Simulation summary

Al2PSb (R3m), (11-20) surface, 18.5 Å film by DFT-HSE06 → ionization energy 5.11 eV